First-principles data

* AgF6LiV (space group P312, trigonal), same cell size and shape as NaLiVF6: r2SCAN D(E) averaged from about 0.2 eV below to about 0.2 eV above EF 0.665 states/eV per atom, spin polarization ratio near the Fermi energy 100 %, largest local magnetic moment (spin contribution) 1.159 μ_B
* Ga2Sr (space group P6/mmm, hexagonal), uniaxially strained by +4.5% along [1-100], zero transverse strain: PBEsol+D3(BJ) D(E) averaged from about 0.2 eV below to about 0.2 eV above EF 0.530 states/eV per atom, mean carrier speed at the Fermi energy 4.867 10⁵ m/s, uniaxial stress (+ tensile, − compressive) 4.969 GPa
* Nb3Ru (space group Pm-3n, cubic), +1% strain applied along the [111] axis: SG4 D(E) averaged from about 0.2 eV below to about 0.2 eV above EF 0.718 states/eV per atom
* NbRu3 (space group P63/mmc, hexagonal): rVV10 D(E) averaged from about 0.2 eV below to about 0.2 eV above EF 1.455 states/eV per atom
* Ca3In2Ge4 (space group C2/m): MS-B86bl D(E) averaged from about 0.2 eV below to about 0.2 eV above EF 0.181 states/eV per atom
* B2 CoSi, +0.5% strain applied along the [111] axis: PBEsol D(E) averaged from about 0.2 eV below to about 0.2 eV above EF 0.901 states/eV per atom, mean carrier speed at the Fermi energy 2.450 10⁵ m/s, spin polarization ratio near the Fermi energy -54.38 %, largest local magnetic moment (spin contribution) 0.474 μ_B, strain-induced change in total energy 0.159 meV per atom, uniaxial stress (+ tensile, − compressive) 1.042 GPa
* L10 RhV, [110]–[001] shear strain: +3.38%: r2SCAN D(E) averaged from about 0.2 eV below to about 0.2 eV above EF 1.040 states/eV per atom, mean carrier speed at the Fermi energy 4.523 10⁵ m/s, strain-induced change in total energy 6.217 meV per atom, shear stress component 4.232 GPa
* Ir2Mg3Sc3 (space group P-62m, hexagonal): r2SCAN D(E) averaged from about 0.2 eV below to about 0.2 eV above EF 0.619 states/eV per atom, G_Hill 31.47 GPa, isotropic Young's modulus in the Voigt–Reuss–Hill (VRH) scheme 84.68 GPa, elastic stiffness constant C11 130.7 GPa, elastic stiffness constant C12 80.95 GPa, elastic stiffness constant C13 66.35 GPa
* FeV6W (space group Amm2, orthorhombic), (001) biaxial strain, ε = -0.5%: SG4 D(E) averaged from about 0.2 eV below to about 0.2 eV above EF 1.112 states/eV per atom
* AsB3InP3 (space group Cm, monoclinic): WC D(E) averaged from about 0.2 eV below to about 0.2 eV above EF 0.046 states/eV per atom
* Al5As2NSb2 (space group Cm, monoclinic), at 2 gigapascals: TPSS D(E) averaged from about 0.2 eV below to about 0.2 eV above EF 0.087 states/eV per atom
* Co4Ir2MoW (space group Amm2, orthorhombic): optB88-vdW D(E) averaged from about 0.2 eV below to about 0.2 eV above EF 0.818 states/eV per atom, spin polarization ratio near the Fermi energy 5.13 %, largest local magnetic moment (spin contribution) 0.467 μ_B
* W2Ru7Ir (space group P3m1): HSE06 D(E) averaged from about 0.2 eV below to about 0.2 eV above EF 0.641 states/eV per atom
* AgAuIn2Ni (space group P3m1, trigonal): r2SCAN D(E) averaged from about 0.2 eV below to about 0.2 eV above EF 0.459 states/eV per atom
* Al4CoTa2 (space group Cm, monoclinic): LDA D(E) averaged from about 0.2 eV below to about 0.2 eV above EF 0.584 states/eV per atom, spin polarization ratio near the Fermi energy -5.62 %, largest local magnetic moment (spin contribution) 0.252 μ_B
* Al4ScTa2 (space group I4/mmm, tetragonal), same cell size and shape as ScTa2Ga4: r²SCAN+D3(BJ)-ATM D(E) averaged from about 0.2 eV below to about 0.2 eV above EF 0.348 states/eV per atom